Computed values

| Compound | Space group | System | Method | Remark | Result |
|---|---|---|---|---|---|
| α-Ga₂O₃ | - | Ni replacing Ga, defect conc. 1E20/cm3, q = -1, 2 unpaired e⁻, directional avg., excl. free-carrier scattering | HSE06 (partly with r2SCAN force constants) + T-matrix and Boltzmann transport | the same calculation in r2SCAN missed its lab check on dopants that give free carriers; leaves out scattering by the defect's spin or reorientation | κ_lat at 300 K with the defects modeled as pure mass disorder 14.7 W/m-K |
| 4H-SiC | P63mc | Fe on C's site, 4H polytype, quasi-cubic (k) C site, charge +1, 1 unpaired electron, Fe relaxed off the site, like an interstitial beside a vacancy, no free-carrier scattering, 1e20 defects/cm³, averaged over directions | PBEsol (partly with r2SCAN force constants) + T-matrix and Boltzmann transport | the same calculation in r2SCAN missed its lab check on dopants that give free carriers; leaves out scattering by the defect's spin or reorientation; may not be converged in the phonon mesh; from a small supercell, whose images affect the defect strongly | κ_lat at 300 K with the defects modeled as pure mass disorder 229 W/m-K |
| bixbyite In₂O₃ | - | interstitial N atom, defects of charge +3, ignoring scattering from mobile carriers | HSE06 (partly with r2SCAN force constants) + T-matrix and Boltzmann transport | the same calculation in r2SCAN missed its lab check on dopants that give free carriers; the defect's scattering is probably a little low; rough, as an atom is too loosely held to be harmonic | lattice thermal conductivity at 300 K for a defect concentration of 1 × 10¹⁷ cm⁻³ 12.8 W/m-K; lattice thermal conductivity (LTC) with 1 × 10^18 defects/cm^3 at T = 300 K 12.7 W/m-K; κL at 300 K with 1 × 10¹⁹ defects/cm³ 12.2 W/m-K; lattice thermal conductivity at 300 K for a defect concentration of 1 × 10²⁰ cm⁻³ 9.59 W/m-K |
| GaInO₄Zn | R3m | Ba replacing In, ordered cell, q = -1, no phonon-electron scattering, n_def = 1e20 cm⁻³, isotropic average | HSE06 (partly with r2SCAN force constants) + T-matrix and Boltzmann transport | the same calculation in r2SCAN missed its lab check on dopants that give free carriers; the real, disordered material conducts heat much less well | κ_lat at 300 K with the defects modeled as pure mass disorder 24.4 W/m-K |
| zinc-blende GaAs | F-43m | interstitial P, charge -1, no free-carrier scattering, 1e20 defects/cm³ | r2SCAN + T-matrix and Boltzmann transport | this method missed its lab check on dopants that give free carriers; the defect's scattering is probably a little low | phonon thermal conductivity at 300 K with mean free paths limited to 20 nm by boundary scattering 5.06 W/m-K; phonon thermal conductivity at 300 K with mean free paths limited to 100 nm by boundary scattering 8.81 W/m-K; phonon thermal conductivity at 300 K with mean free paths limited to 1000 nm by boundary scattering 13.2 W/m-K |